First-principles data

## Ba3Al2GeSi (space group C2/m)
PET-OMat-S (machine-learned potential) results
polycrystalline transverse sound velocity: 2.114 km s⁻¹
Θ_D (elastic): 220.2 K